Computed values

Cd$_{4}$H$_{5}$F$_{3}$ (space group P-43m, no. 215) / DFT (PBEsol) (remark: doubtful: it includes the strain energy of another functional's geometry) / energy of mixing from CdF2 and CdH2 in the Fm-3m structure -3.922 meV/atom
Cd2H3F (space group Pn-3m) / PBE+D3 (remark: doubtful: it includes the strain energy of another functional's geometry) / energy of mixing from CdF2 and CdH2 in the Fm-3m structure -6.210 meV/atom